SevenNet-0 (machine-learned potential) run on MoSeTe, sheet, biaxial strain ε_∥ = +3% finished: lowest optical-branch frequency at the BZ center (negative for an imaginary mode) = 90.62 cm⁻¹